According to optB86b-vdW on r2SCAN geometries, the Ge(Si) defect in hexagonal niobium silicide NbSi2 (space group No. 180) (chemical potentials bounded by the elemental phases or spontaneous vacancy formation, competing compounds not considered) (remark: not checked against measurements) has a solution energy (Nb-rich, Ge from bulk Ge) of -0.45 eV and a solution energy (Si-rich, Ge from bulk Ge) of 0.35 eV. According to DFT-r2SCAN, In on Si's site in CoSi2 (space group Fm-3m) (remark: not checked against measurements; may not be converged with the cell's size) has a solution energy (against bulk In and bulk Si) of 2.15 eV. According to RPBE on r2SCAN geometries, the Zr(Ta) defect in tetragonal tantalum nitride Ta4N3 (space group No. 139) (ordered-vacancy NaCl-type structure, most stable of the symmetry-inequivalent sites) (remark: not checked against measurements) has a solution energy (against bulk Zr and bulk Ta) of -1.29 eV. According to PBEsol on rescaled r2SCAN geometries, the bound vacancy–helium pair in cubic W (space group No. 223) (the lowest of the inequivalent W sites, He next to 14 W, including the vacancy's formation, He taken from He gas) (remark: not checked against measurements) has a solution energy (without zero-point energy) of 5.47 eV and a solution energy (with zero-point energy from r2SCAN) of 5.55 eV.